DFT results

Within DFT (r2SCAN), a (11$\bar{2}$0)-oriented surface of VNiGa in P6$_3$/mmc, hexagonal (d$_{slab}$ = 6.2 Å) is found to have a surface energy of 2.0 J m-2. A (110)-oriented surface of AuNiSb in F$\bar{4}$3m, cubic (d$_{slab}$ = 8.5 Å) was studied in DFT (LDA) (remark: doubtful: it includes the strain energy of another functional's geometry), where its surface energy equals 1.2 J m-2.